DFT-PBEsol predicts that the (110) surface of WRu3Si2 (P4/mmm) (8.1 Å film) has a surface energy of 2.56 J/m². HSE12s predicts that the (110) orthorhombic ordered Mg0.5Cd0.5Te surface (Pmc21, orthorhombic) (11.9-Å-thick slab) has a computed band gap of 2.68 eV.